Simulation summary

Q: What does PET-MAD-S 1.6 (machine-learned potential) give for RuIn2 in Fddd (at 3 GPa)?
A: The lowest Γ-point phonon frequency excluding acoustic modes (imaginary reported as negative) is 58.98 1/cm.

Task: estimate the PBEsol result for Sc2MgCAs in P4/mmm, #123.
Answer: lowest Γ-point phonon frequency excluding acoustic modes (imaginary reported as negative) 107.3 1/cm

Task: estimate the PBEsol result for AlGa3As2Sb2 in Pmm2, #25 (under biaxial strain of -0.8% in the (100) plane).
Answer: lowest Γ-point phonon frequency excluding acoustic modes (imaginary reported as negative) 48.99 1/cm

Task: estimate the PET-OMat-S+D3(BJ) (machine-learned potential) result for TeBr3 in Cm, #8 (at 1.5 GPa).
Answer: lowest Γ-point phonon frequency excluding acoustic modes (imaginary reported as negative) 36.91 1/cm

Q: What does PET-OMAD-S+D3(BJ) (machine-learned potential) give for rhombohedral KNbO3 in R3m (+0.5% uniaxial strain along [1-100]) (remark: doubtful: the cells may differ in a second way, such as a distortion that only some of them made, so their differences needn't come from the stated change)?
A: The lowest Γ-point phonon frequency excluding acoustic modes (imaginary reported as negative) is 153.6 1/cm.

Task: estimate the HSE06 result for PdTaGe2 in P4/nmm, #129.
Answer: lowest Γ-point phonon frequency excluding acoustic modes (imaginary reported as negative) 81.87 1/cm

Task: estimate the PBEsol result for AlIn3Sb2As2 in C2, #5 (at 0.5 GPa).
Answer: lowest Γ-point phonon frequency excluding acoustic modes (imaginary reported as negative) 44.60 1/cm

Task: estimate the PBEsol result for Al4Ga3InCa2Ba2 in I4mm, #107.
Answer: lowest Γ-point phonon frequency excluding acoustic modes (imaginary reported as negative) 64.36 1/cm

Task: estimate the PBEsol result for orthorhombic PbCsBr3 in Pnma, #62 (-0.8% [001] uniaxial strain).
Answer: lowest Γ-point phonon frequency excluding acoustic modes (imaginary reported as negative) 18.98 1/cm, orientationally averaged electronic relative permittivity εr,∞ 4.102 and isotropically averaged refractive index n(λ → ∞) 2.025

Q: What does HSE06 give for Sn6SiO8 in F-43m, #216?
A: The lowest Γ-point phonon frequency excluding acoustic modes (imaginary reported as negative) is -94.50 1/cm.

Task: estimate the r2SCAN result for TeO3 in R-3c (+3% uniaxial strain along [0001]).
Answer: lowest Γ-point phonon frequency excluding acoustic modes (imaginary reported as negative) 220.4 1/cm, κl,avg (300 K) 57.97 W/mK, κL perpendicular to c at 300 K 48.18 W/mK, c-axis lattice thermal conductivity at 300 K 77.55 W/mK and average κL at 300 K (isotopically pure) 60.18 W/mK

Q: What does r2SCAN give for SnCo2Ti in Fm-3m, #225 (same cell size and shape as HfCo2Sn)?
A: The lowest Γ-point phonon frequency excluding acoustic modes (imaginary reported as negative) is 180.1 1/cm.

Task: estimate the PET-OMat-S (machine-learned potential) result for Ni3Co in I4/mmm, #139.
Answer: lowest Γ-point phonon frequency excluding acoustic modes (imaginary reported as negative) 207.6 1/cm

Q: What does PET-OMat-S+D3(BJ) (machine-learned potential) give for CuSiO3 in Pmma, #51 (+1.5% [010] uniaxial strain) (remark: not the ground state)?
A: The lowest Γ-point phonon frequency excluding acoustic modes (imaginary reported as negative) is 72.09 1/cm.

Q: What does LDA give for TaGaO4 in Cmmm, #65?
A: The lowest Γ-point phonon frequency excluding acoustic modes (imaginary reported as negative) is 105.1 1/cm.

Q: What does PET-MAD-S 1.6+D3(BJ) (machine-learned potential) give for NaHS in P21/m, #11?
A: The lowest Γ-point phonon frequency excluding acoustic modes (imaginary reported as negative) is 79.53 1/cm.